[DFT-HSE06] Ca3Tb2PuN6 in C2/m (remark: 4f levels left out): calculated band gap = 1.4 eV
[DFT-r2SCAN] tetragonal Au4 Pd5 V1 in P4/mmm: elastic constant (C11) = 242 GPa, elastic constant (C12) = 113 GPa, elastic constant (C13) = 150 GPa, elastic constant (C33) = 209 GPa, elastic constant (C44) = 66.9 GPa, elastic constant (C66) = 28.1 GPa
[DFT-HSE06] orthorhombic Ag4 Br3 Cl1 in Pmmn: calculated least direct gap = 2.64 eV, calculated band gap with spin-orbit coupling = 2.41 eV
[r2SCAN+U] triclinic Ag2 Cl8 Tl1 U1 in P1̄: magnetisation = 0.031 T
[DFT-r2SCAN] Eu(BF4)2 in C2/m: electron density of states mass = 0.61 m_e, effective density of conduction states at 300 K = 1.2e+19 per cm³, distance to the next conduction band of its spin = 0.92 eV, distance to the conduction bottom of the other spin = 0.60 eV, distance to the next valence band of its spin = 0.00 eV
[r2SCAN+rVV10] rhombohedral Pu3 Rb4 Se8 Th1 in R3̄m: electrons per atom (filled shells, Rb 4p) = 6.0, band centre from the Fermi level (filled shells, Rb 4p) = -12.47 eV, electrons per atom (filled shells, Th 6d) = 2.3, electrons per atom (filled shells, Th 5f) = 0.6, band centre from the Fermi level (filled shells, Th 5f) = -3.07 eV, electrons per atom (filled shells, Pu 6d) = 1.8
[DFT-r2SCAN] Nd3TaO7 in Cmcm: formation energy = -3.6 eV/atom
[DFT-r2SCAN] rhombohedral Au2 La2 Pd15 in R3̄m: electrons per atom (filled shells, Au 5d) = 9.7, band centre from the Fermi level (filled shells, Au 5d) = -4.08 eV
[r2SCAN+U shifted to the HSE06 gap] CsNa2MoF6 in P21/c: refractive index at long wavelengths = 1.49, electronic permittivity = 2.22, refractive index at 589 nm = 1.50, birefringence at long wavelengths = 0.009, birefringence at 589 nm = 0.009, Abbe number = 62
[r2SCAN+U shifted to the HSE06 gap] Sr2ScMoO6 in P-1: calculated onset above band gap = 1.49 eV, onset of direct absorption at 10 per μm = 3.11 eV, direct absorption at 589 nm = 0.70 per μm, efficiency of an ideal solar cell 0.5 μm thick by direct absorption = 14.9 %
[DFT-r2SCAN] orthorhombic Sn1 Ti1 in Pnma: colour CIELAB (L*) = 71, colour CIELAB (a*) = 3, colour CIELAB (b*) = 2, colour CIELAB (C*) = 4
[DFT-HSE06] monoclinic Ge1 O5 Rb1 U1 in C2/c: calculated least direct gap = 3.86 eV
[r2SCAN+rVV10] C14H10N6 in P-1: electrons per atom (filled shells, C 2p) = 2.8, band centre from the valence band top (filled shells, C 2p) = -4.79 eV, electrons per atom (filled shells, H 1s) = 0.7, band centre from the valence band top (filled shells, H 1s) = -5.61 eV, electrons per atom (filled shells, N 2p) = 3.3, band centre from the valence band top (filled shells, N 2p) = -3.90 eV
[DFT-r2SCAN] hexagonal Ba1 Sn5 in P6/mmm: colour CIELAB (L*) = 87, colour CIELAB (a*) = 0.00, colour CIELAB (b*) = -2, colour CIELAB (C*) = 2
[DFT-r2SCAN] Hf3ZrN2 in C2/m: reflectance (450 nm) = 42 %, reflectance (550 nm) = 45 %, reflectance (633 nm) = 44 %, reflectance (650 nm) = 44 %
[r2SCAN+rVV10] monoclinic Mn1 Sb1 Se4 in C2/m: band centre from the Fermi level (filled shells, Se 4p) = -3.15 eV
[DFT-r2SCAN] orthorhombic Ag4 Ca3 Sn4 in Immm: formation energy = -0.4 eV/atom
[DFT-r2SCAN] tetragonal Ga1 In4 Mg4 in I4/mmm: absorption of a small sphere in water (400 to 700 nm) = 4.3 μm²/μm³, absorption of a small sphere in water (700 to 1350 nm) = 1.1 μm²/μm³
[DFT-r2SCAN] hexagonal Au1 Nb1 Ni1 in P6̄m2: states at the Fermi level per eV per atom of its element (Nb 4d) = 0.97, states at the Fermi level per eV per atom of its element (Ni 3d) = 0.81, states at the Fermi level per eV per atom of its element (Au 5d) = 0.13
[DFT-r2SCAN] orthorhombic Hf4 N2 Ni1 in Cmcm: mean Bader basin volume (Hf) = 13.9 Å³, mean Bader basin volume (Ni) = 20.6 Å³, mean Bader basin volume (N) = 12.3 Å³
[DFT-r2SCAN] monoclinic In₂Mo₂O₇(SeO₃)₂·H₂O in C2/c: hole mass (at 19° from a) = 7.7 m_e, hole mass (along b) = 8.3 m_e, hole mass (at 19° from the normal to the ab plane) = 9.5 m_e
[DFT-r2SCAN] orthorhombic Ag2 Ca8 Rh3 in Cmmm: plasma frequency = 2.12 eV, rms Fermi velocity = 3.70 ×10⁵ m/s, resistivity times mean free path = 42.9 ×10⁻¹⁶ Ω m², lowest plasma frequency = 1.97 eV, highest plasma frequency = 2.32 eV, resistivity times mean free path along best axis = 36.9 ×10⁻¹⁶ Ω m²
[DFT-r2SCAN] tetragonal Ga2 Ni1 in I4/mmm: absorption of a small sphere in water (400 to 700 nm) = 16 μm²/μm³, absorption of a small sphere in water (700 to 1350 nm) = 6.1 μm²/μm³
[DFT-r2SCAN] monoclinic Fe1 Ir1 Pt2 Rh4 in P2/m: plasma frequency = 4.82 eV, rms Fermi velocity = 3.55 ×10⁵ m/s, resistivity times mean free path = 8.55 ×10⁻¹⁶ Ω m², lowest plasma frequency = 2.67 eV, highest plasma frequency = 6.61 eV, resistivity times mean free path along best axis = 4.93 ×10⁻¹⁶ Ω m²